Simulation summary

DFT (r2SCAN) run on rubidium thallium neptunium oxide Rb2TlNpO6 in No. 139 finished: electrons per atom (filled shells, Rb 4p) = 5.9, band centre from the valence band top (filled shells, Rb 4p) = -8.83 eV, electrons per atom (filled shells, Tl 6s) = 0.9, band centre from the valence band top (filled shells, Tl 6s) = -5.01 eV, electrons per atom (filled shells, Tl 6p) = 0.7, band centre from the valence band top (filled shells, Tl 6p) = -2.96 eV
DFT (r2SCAN) run on intermetallic Zr2Cu2Sn in No. 65 finished: shear modulus = 52.9 GPa, Young's modulus = 139 GPa, Poisson ratio = 0.31, density = 7.92 g/cm³, hydrostatic bulk modulus = 120 GPa, universal anisotropy index = 0.81
hybrid DFT (HSE06) run on Np2Cl8F in P-1 finished: theoretical band gap = 0.22 eV
DFT (r2SCAN) run on uranium nickel phosphide U3Ni4P4 in No. 71 finished: band centre from the Fermi level (filled shells, P 3p) = -4.60 eV
DFT (r2SCAN) run on ScZr4Ni5Sn5 in R3m finished: interband ε2 (3 eV) = 24, interband ε2 (5 eV) = 12
r2SCAN shifted to the HSE06 gap run on tetragonal Mg2CoH5 finished: refractive index at long wavelengths = 2.48, electronic permittivity = 6.16, refractive index at 589 nm = 2.76, birefringence at long wavelengths = 0.326, birefringence at 589 nm = 0.572, onset of direct absorption at 1 per μm = 2.58 eV
r2SCAN+rVV10 run on BaSb2F8 in No. 12 finished: hole mass (along b) = 1.5 m_e, hole mass (at 7° from c) = 3.1 m_e, hole mass (at 7° from the normal to the bc plane) = 22 m_e
hybrid DFT (HSE06) run on Sr(VO)2(AsO4)2 in No. 19 finished: theoretical band gap = 2.94 eV
r2SCAN+rVV10 run on intermetallic SrPt2Bi4 in No. 136 finished: nearest neighbours (Pt–Bi) = 2.83 Å, nearest neighbours (Sr–Pt) = 3.47 Å
DFT (r2SCAN) run on intermetallic Ca3PdZn8 in No. 166 finished: resistivity times mean free path along worst axis = 17.4 ×10⁻¹⁶ Ω m²
DFT (r2SCAN) run on intermetallic Ni2Ir in No. 71 finished: interband ε2 (0.5 eV) = 95, interband ε2 (0.75 eV) = 88, interband ε2 (1 eV) = 70, interband ε2 (1.25 eV) = 53, interband ε2 (1.5 eV) = 46, interband ε2 (2 eV) = 29
r2SCAN+rVV10 run on lithium cadmium indium bromide LiCdIn2Br5 in No. 36 finished: mean Bader charge (Li) = 0.89 e, mean Bader charge (Cd) = 1.08 e, mean Bader charge (In) = 0.74 e, mean Bader charge (Br) = -0.69 e